Computed values

## ZrSi2 in No. 63, (100) cleavage, C49 structure (c < a < b), atoms of the cut plane divided between the halves, one face ending in 1 Zr and 1 Si per cell, the other in 1 Zr and 3 Si per cell
r²SCAN results
longitudinal stiffness coefficient C_nnnn along the plane normal n: 249 GPa